Calculated properties

Formula; Case; Method; Remark; Result
SnO2 in the amorphous state; reaction Sn-O + H2O → Sn-OH + H-O of one molecule with one Sn-O bond, in the product for a single 1.97 Å bond picked because its product lies low, with 5 O on the attacked Sn and 2 Sn on the leaving O at 142° to the bond; r2SCAN+rVV10; "a learned potential made the glass; other bonds change too; the attacked bond doesn't fully break"; "q_Bader(attacked Sn) 2.58 e; Bader charge on the leaving O atom -1.31 e; Bader charge q of the O from the incoming molecule -1.31 e; Bader charge on the transferred H atom 0.65 e"
ZnSnO3 in the amorphous state; reaction Sn-O + HF → Sn-F + H-O of one molecule with one Sn-O bond, at one 2.03 Å bond picked for a low product, with the attacked Sn bonded to 5 O, and the leaving O to 3 Sn at angles of 114° and 144° to the bond, before the molecule comes; r2SCAN+rVV10; a learned potential made the glass; "q_Bader(attacked Sn) 2.46 e; Bader charge on the leaving O atom -1.28 e"